| Compound | System | Functional | Remark | Calculated mean energy of the minority-spin Pb s level in the gap (above the valence band edge) [eV] | Calculated bottom of the minority-spin Pb s level in the gap (above the valence band edge) [eV] | Calculated top of the minority-spin Pb s level in the gap (above the valence band edge) [eV] | Filling of the minority-spin Pb s level in the gap [%] | Share on Pb of the minority-spin Pb s level in the gap [%] |
|---|---|---|---|---|---|---|---|---|
| β-Ga2O3 (C2/m) with Pb on 4.17% of the Ga sites (1.6×10²¹ cm⁻³) | periodic array of neutral dopants, site beside 6 O, at the undoped r2SCAN lattice, site symmetry m, no spin-orbit coupling | LAK on r2SCAN geometries | not checked against measurements; another form is close in energy, and other methods may prefer it | 3.15 | 2.77 | 3.27 | 0.0 | 38 |
| InGaZnO4 (R3m) with Pb on 25% of the In sites (3.1×10²¹ cm⁻³) | crystal with Ga and Zn in separate layers, periodic array of neutral dopants, at the undoped r2SCAN lattice, no spin-orbit coupling | TASK on r2SCAN geometries | not checked against measurements; its carriers are neither clearly free nor bound | 2.21 | 1.40 | 2.49 | 18 | 38 |